At the r2SCAN meta-GGA level, intermetallic Y$_{3}$Sc$_{3}$In$_{2}$ (Pmmm, No. 47) shows a formation energy from the elements of -0.33 eV per atom.
According to r2SCAN+U, nickel gallate (Imma, No. 74) has a formation energy from the elements of -1.85 eV per atom.
At the r2SCAN+rVV10 level, C$_{32}$H$_{16}$I$_{2}$N$_{8}$Sn (P$\bar{1}$, No. 2) shows a formation energy from the elements of 0.04 eV per atom.
At the r2SCAN meta-GGA level, intermetallic Rh$_{5}$AgIn$_{4}$ (P4/mmm, No. 123) shows a formation energy from the elements of -0.37 eV per atom.
At the r2SCAN+rVV10 level, LaYAg2Bi4 (P4mm) shows a formation energy from the elements of -0.61 eV per atom.
According to r2SCAN meta-GGA, BaCu3As2 (C2/m) has a formation energy from the elements of -0.51 eV per atom.
At the r2SCAN meta-GGA level, nickel palladium copper antimonide (NiPdCuSb) (F$\bar{4}$3m, No. 216) shows a formation energy from the elements of -0.12 eV per atom.
According to r2SCAN meta-GGA, yttrium iron boride (Y$_{3}$Fe$_{7}$B$_{2}$) (R$\bar{3}$m, No. 166) has a formation energy from the elements of -0.13 eV per atom.